* h-BN-like BeO with 50% Zn substitution on the cation sublattice, layers constrained to be planar, fully relaxed, single Be24Zn24O48 SQS: r²SCAN+rVV10 average effective coordination number of Be 3.0, average bond distance of Be to its bonded neighbors 1.597 Å, average effective coordination number of Zn 3.7, average bond distance of Zn to its bonded neighbors 1.943 Å, average effective coordination number of O 2.4, average bond distance of O to its bonded neighbors 1.668 Å